* Ag1 La2 Y1 (P4mm): GGA-PBEsol Debye temperature from elastic constants 183.4 K
* Cs1 I1 O3 (R3m): AM05 direction-averaged optical dielectric constant 3.355, orientationally averaged refractive index in the long-wavelength limit 1.832, optical anisotropy Δn (n_e − n_o) -0.123
* orthorhombic RuB2: HSE lowest zone-center optical phonon frequency (negative if imaginary) 150.9 cm-1
* ordered Si0.5Ge0.5 (Amm2), strained +3% in shear between [100] and [001]: PET-MAD-S 1.6 (machine-learned potential) lowest zone-center optical phonon frequency (negative if imaginary) 77.10 cm-1
* CsVTe2 (C2/c): r²SCAN (remark: without LO-TO splitting) top zone-centre optical mode 281 cm-1
* InGa3AsSb3 (Cm), at 1.5 GPa: PET-MAD-S 1.6 (machine-learned potential) lowest zone-center optical phonon frequency (negative if imaginary) 38.68 cm-1
* Ag1 Cd2 Cu1 La2 P4 (Cm): GGA-PBEsol formation energy from the elements -0.7 eV per atom
* Cd1 Cu2 Ge1 Se1 Te3 (Cm), biaxially strained by -1.5% in the (001) plane: GGA-PBEsol lowest zone-center optical phonon frequency (negative if imaginary) 41.28 cm-1
* Cd1 K1 Rb1 Te2 (I-4m2): WC V/N 38 Å³ per atom
* Au3 Pt1 (P4/mmm): HSE12s V/N 17 Å³ per atom
* Nb1 Pd3 Zn2 (P4/mmm): HSE (remark: doubtful: it includes the strain energy of another functional's geometry) formation energy from the elements -0.6 eV per atom
* CsRbK2Zn2O4 (Amm2): r²SCAN+D3(BJ) static relative permittivity 7
* Au1 Mn1 Sb1 (P4/nmm): GGA-PBEsol (remark: not the ground state) lowest zone-center optical phonon frequency (negative if imaginary) -63.28 cm-1
* Mn1 Pb1 Pd2 (Fm-3m), biaxially strained by +2.4% in the (001) plane: AM05 lowest zone-center optical phonon frequency (negative if imaginary) 88.16 cm-1
* Ag2 Ba1 Mg1 Pd2 (P-3m1): r²SCAN V/N 23 Å³ per atom
* S1 W1 (I4_1md), lattice fixed to that of NbS: SCAN+rVV10 calculated bandgap energy 0.0 eV
* Al1 Ga2 N4 Y1 (Pmm2): PET-OMAD-S (machine-learned potential) formation energy from the elements -1.0 eV per atom
* Ag3 In4 Zn1 Zr4 (Imm2): PET-MAD-S 1.6 (machine-learned potential) bulk elastic modulus 89 GPa
* CuInSiS4 (I-4): MS0 (remark: doubtful) directional harmonic mean hole mass ⟨1/m_h*⟩⁻¹ 1.420 m₀
* Cu3Ni (Fm-3m): GGA-PBEsol density of electronic states g(E) within roughly 0.2 eV on either side of the Fermi level 0.407 states/eV per atom, Fermi velocity averaged over the Fermi surface 5.947 10⁵ m/s
* Sr3Al2As3P (C2), +1.2% uniaxial strain along [100]: HSE calculated bandgap energy 1.8 eV
* Hf3SeS (Cmcm): PET-OMat-S (machine-learned potential) bulk elastic modulus 39 GPa
* Ba3 O2 P2 Se6 (P-3m1), biaxially strained by -1.5% in the (0001) plane: r²SCAN V/N 28 Å³ per atom
* S1 Sn3 (R-3c): HSE formation energy from the elements 0.1 eV per atom